Simulation summary

Ho3Tm2S6 (space group C2/m) | r2SCAN with the coupling to phonons | Sommerfeld coefficient γ in r2SCAN 12.31 mJ/(mol K²)
Na5C4S2 (space group #63) | r2SCAN with the coupling to phonons | Sommerfeld coefficient γ in r2SCAN 4.85 mJ/(mol K²)
LiPrTe (space group #139) | r2SCAN with the coupling to phonons | Sommerfeld coefficient γ in r2SCAN 3.49 mJ/(mol K²)
Ti7N6 (space group #148) | r2SCAN with the coupling to phonons | Sommerfeld coefficient γ in r2SCAN 14.53 mJ/(mol K²)
Li2MgMo6CN8 (space group #160) | r2SCAN with the coupling to phonons | Sommerfeld coefficient γ in r2SCAN 8.31 mJ/(mol K²)
Nb4C3O2 (space group #166) | r2SCAN with the coupling to phonons | Sommerfeld coefficient γ in r2SCAN 22.87 mJ/(mol K²)
NdZn2Ge2 (space group #139) | r2SCAN with the coupling to phonons | Sommerfeld coefficient γ in r2SCAN 7.63 mJ/(mol K²)
ErTi2Pt9 (space group #123) | r2SCAN with the coupling to phonons | Sommerfeld coefficient γ in r2SCAN 9.61 mJ/(mol K²)